According to GGA-PBE, hexagonal Ti3VWSi3 (space group #182) has a ΔE_mix vs. P63/mcm Ti3V2Si3 and P63/mcm Ti3W2Si3 of -13.06 meV/atom.

At the r²SCAN level, trigonal Ti6V3WSi6 (space group #149) shows a ΔE_mix vs. P63/mcm Ti3V2Si3 and P63/mcm Ti3W2Si3 of -9.837 meV/atom.